Computed values

A lead substitutional on indium (Pb_In) in ordered In0.25Ga0.75P0.25As0.75 (R3m) (1 in every 4 substituted) was studied in r²SCAN+rVV10 (remark: doubtful), where its substitution energy E_sub equals 1.68 eV. Within HSE, a palladium substitutional on nickel (Pd_Ni) in NiMg2O4 (Imma) (1 in every 8 substituted) (remark: doubtful: it includes the strain energy of another functional's geometry) is found to have a substitution energy E_sub of 0.87 eV.